Computed values

Compound & Symmetry & Case & Method & Remark & Result \\
\hline
Cu$_3$InSb$_2$ & I4/mmm & - & HSE06 hybrid DFT & - & average volume per atom 19.9 Å3/atom \\
PbS$_4$Sn & P3m1 & m/n superlattice, m = 2, n = 2 & r2SCAN+D3(BJ) & - & average volume per atom 23.7 Å3/atom \\
Br$_3$Ca$_3$P & Pm-3m & under uniaxial strain of -1% in the [001] direction & r2SCAN meta-GGA & - & average volume per atom 28.6 Å3/atom \\
Al$_2$Ga$_3$N$_3$O$_3$ & Pmm2 & - & DFT (PBEsol) & doubtful & directionally averaged hole effective mass (harmonic mean) 2.198 m_0 \\
CuHgNaSe$_4$Sn & I-4 & ε$_{biax}$ = -1.2% in the (110) plane & r2SCAN meta-GGA & without LO-TO splitting & highest optical phonon frequency at Γ 238 cm^-1 \\
WMo2Se2Te4 & P3m1 & +2% biaxial strain in the (0001) plane & DFT-LDA & - & E(ε) − E(0) 10.01 meV per atom; mean in-plane stress σ$_∥$ (positive = tensile) 3.456 GPa \\
BGa$_2$InSb$_4$ & Pm & ε$_{biax}$ = +2% in the (001) plane & AM05 & doubtful: the average over energy may be far from the value at the Fermi level itself, and can even change the other way & DOS within ~0.2 eV of E$_F$ 0.067 states/eV per atom \\
Sc2InY2N5 & I4mm & - & PET-OMAD-S (machine-learned potential) & - & second-order elastic constant C$_{44}$ 113.9 GPa; Poisson's ratio ν$_H$ in the Hill approximation 0.226; longitudinal wave speed c$_L$ in a polycrystal 7.389 km/s; transverse wave speed c$_T$ in a polycrystalline solid 4.394 km/s; θ$_D$ from elastic constants 619.8 K \\